formula; symmetry; case; expt.; method; computed energy band gap [eV]
cubic Ba₂CaMoO₆; Fm3̄m, no. 225; at 3 GPa; -; PBE0@PBE; 4.70
Sb₂S₃; -; sheet, -1.6% uniaxial strain along a shortest lattice vector; -; PBE+D4; 0.77
tetragonal SnO₂; P4₂/nmc, no. 137; -; SnO2 (rutile, P42/mnm): band gap 3.54 eV (298 K, direct); GW (G0W0 from PBE); 1.90
cubic perovskite SrCoO₃; -; -2.4% biaxial strain in the (001) plane; -; SCAN; 0.00
CoI2; -; sheet; -; rSCAN; 1.02
monoclinic PtNi₃GeSi₃; Pm, no. 6; -; -; rVV10; 0.00
HfSnTe₂Se₂; -; sheet; -; hybrid DFT (HSE06); 0.00
MoPtSe4; P-6m2; -; -; DFT-LDA; 0.00
AuInSn; P3m1; -; -; DFT (PBE); 0.00
tetragonal Ba₂PbSnO₆; P4/mmm, no. 123; -; -; PW91; 0.00
MgLa2WO6; R-3; +2.4% biaxial strain in the (11-20) plane; -; DFT (r2SCAN); 0.15
Ge8S3Se4Te; Pm; +4.5% shear strain between [001] and [010]; -; DFT (PBE); 0.71
B3Al2Sb5; I-4m2; -0.5% biaxial strain in the (001) plane; -; LAK; 0.45
bridgmanite (MgSiO₃); -; -; MgSiO3 (enstatite, Pbca): band gap 8.8 eV (300 K, normal-incidence specular reflectance); HSE06@PBE; 7.83
orthorhombic NaInSnO₄; Pmc2₁, no. 26; -; -; HSEsol; 3.17
Bi₂Sb₂Te₃Se₃; -; sheet, +1.6% biaxial strain in its plane; -; r2SCAN+D3(BJ); 0.57
orthorhombic SrPbTiSnO₆; Pmm2, no. 25; -; -; DFT-LDA; 2.78
wurtzite CdS; -; -; band gap 2.45 eV (wurtzite, direct); WC; 1.06
Ga3PSb2; Imm2; on the lattice of Ga3PAs2; -; DFT-LDA; 0.21
rhombohedral CdZnSi₂O₆; R3, no. 146; -; -; DFT (r2SCAN); 3.73
tetragonal TiIrO₄; I4̄m2, no. 119; +1% uniaxial strain along [110]; -; DFT-LDA; 0.00
tetragonal HfZrSi₂O₈; I4̄, no. 82; +1% uniaxial strain along [001]; -; hybrid DFT (HSE06); 6.18
AuCuIn; F-43m; -; -; DFT (r2SCAN); 0.00
w-AlN; -; -; band gap 6.02 eV; GW (G0W0 from LDA); 5.85